Computed values

Calculations on ZrTaN2 (11-20) [P-6m2] (7.7 Å thin film) with PET-OMAD-S (machine-learned potential) yield a surface energy of 2.60 J/m2.

With DFT (PBEsol), we obtain for tetragonal zirconia (100) (9.1 Å thin film) (remark: doubtful: it includes the strain energy of another functional's geometry) a surface energy of 1.51 J/m2. Measurements on ZrO2 (tetragonal, P42/nmc) find a mean surface energy of 0.9 J/m² (nanostructure, surface enthalpy, nanocrystalline samples, area from XRD crystallite size, oxide melt solution calorimetry).

Calculations on Zr4CoAu (100) [I422] (13.3 Å thin film) with MACE-MPA-0 (machine-learned potential) yield a surface energy of 1.56 J/m2.

Calculations on the (100) surface of VNbO4 [I-4m2] (5.8 Å film) with r2SCAN meta-GGA (remark: doubtful: it includes the strain energy of another functional's geometry) yield a surface energy of 0.91 J/m2.